crystal & symmetry & functional & cell volume per atom [Å³ per atom] \\
\hline
wurtzite-stannite Cu2ZnGeS4 & Pmn21 & r2SCAN+rVV10 & 18.3 \\
Ta$_{2}$ReOs & Fm-3m, No. 225 & r2SCAN & 16.0 \\